Computed values

Co1 Ni1 P4 W2 (P-3m1) by LDA → density of states within about 0.4 eV of the Fermi level 0.331 states/eV per atom